Computed values

Y4Zn2SnSiN8 (space group Cm)
functional: PET-OMat-S+D3(BJ) (machine-learned potential)
remark: doubtful: the cell and its end members may not have kept one structure
mixing energy relative to Y2ZnSnN4 and Y2ZnSiN4 in the Pm structure: -5.215 meV/atom